With RPBE//rev-vdW-DF2, we obtain for the reaction MoCp2Cl2* → Mo(cyclo[CCHCHCHCH])CpCl2* + H* on Mo(110) precovered with 11.4 O per nm² (1.75 nm² cell) (remark: the layer has a lower arrangement that the search missed; the layer rearranges into a higher form than its reference, and a lower one may exist; any barrier to entering the layer is left out) an ETS relative to the gas-phase reactant of 0.97 eV. With optB88-vdW//rev-vdW-DF2, we obtain for the reaction SiH2Cl2* → SiHCl2* + H* on Ru/Si-terminated CsCl-type RuSi(110) precovered with 7.2 Cl per nm² (0.97 nm² cell) (remark: the same calculation in rev-vdW-DF2 missed its lab check on clean surfaces' barriers; the surface itself rearranges) an ETS relative to the gas-phase reactant of -0.26 eV and a transition-state energy relative to that on the clean surface, both referenced to the gas phase of 0.97 eV. With r²SCAN+rVV10, we obtain for Pca2₁ ZrO2 with 12.5% Sc on cation sites, compensated by vacancies on 3.12% of O sites ((111) film at 0% biaxial strain, one quasi-random Zr28Sc4O62 cell, uniform polarization reversal through the tetragonal structure) (remark: this method missed its lab check; the polar phase is strongly distorted; real films switch at far lower fields) an Ec,int from the path's maximum slope, forward direction of 5.7 MV/cm and an intrinsic coercive field from the maximum slope of the switching path, backward of 4.9 MV/cm. Calculations on one Br atom on free-standing graphene with a divacancy whose 4 rim atoms each carry one H (where it lands) with r²SCAN+rVV10 (remark: within the noise) yield a 2nd highest harmonic vibrational frequency of the guest (sheet fixed) of 68 cm⁻¹ and a 3rd highest harmonic vibrational frequency of the guest (sheet fixed) of 65 cm⁻¹. Calculations on the [Sr(C6H4O2)(OH)(H2O)6]⁻ anion in water (distorted capped square antiprismatic, singlet, ligand bound by 2 phenolic O; ligand, in any protonation state: catecholate) with B3LYP-D4/C-PCM with no outer waters yield a shortest bond length from Sr to the ligand's phenolic O of 2.518 Å, a longest bond length from Sr to the ligand's phenolic O of 2.686 Å, a distance from Sr to the nearest coordinated water oxygen of 2.649 Å, a maximum Sr–O(water) bond length of 2.746 Å and a d(Sr–OH) of 2.660 Å. Calculations on TiSi2 deposited by thermal ALD (Ti(CH3)Cl3 pulse, then SiH3CH3 pulse) on Si/Ti-terminated C54-TiSi2(131) (axes a < b < c) (doses: 10 Pa for 2 s then 100 Pa for 10 s, with 5 s purges) with a mean-field microkinetic model on RPBE//rev-vdW-DF2 (worse than guessing on published processes) (remark: this model missed its lab check; growth from the precursor alone may be false; the model has no sink for the precursor's carbon, so any that stays limits growth; saturation is unsure, as dense layers rebuild the surface; no growth of TiSi2, with solid C favoured; that may be false, as this functional puts deposition too far uphill) yield a net per-cycle Si growth at 400 °C of 0.00 atoms/nm² and a net per-cycle Ti growth at 400 °C of 0.00 atoms/nm². Calculations on a Ni atom (in C10H10Ni; bonded to 8 C) of reacted NiCp2 (turned into C11H13Ni (with CH3 from the slab, on Si)) on α-cristobalite SiO2 (101) with a trimethylsiloxy grafting density of 2.4 nm⁻² and a surface OH density of 2.4 nm⁻² (coverage 0.61 per nm²) with PBEsol ΔSCF on r²SCAN+rVV10 geometries (remark: not checked against measurements; one of several forms of this termination; other products may be lower; less sure for a transition metal in a compound) yield a Ni 2p3/2 BE shift from Ni with 4 bonded C neighbors in Ni(CO)4 vapor of -3.37 eV. Calculations on acetic acid adsorbed on bare β-Si3N4(10-10) (coverage 0.76 per nm², intact) with r²SCAN+rVV10 (remark: not checked against measurements; at best metastable, as a reacted form is lower in r2SCAN+rVV10; a bond of the surface opens) yield an adsorbate binding energy Eb (more negative = stronger binding) of -2.83 eV.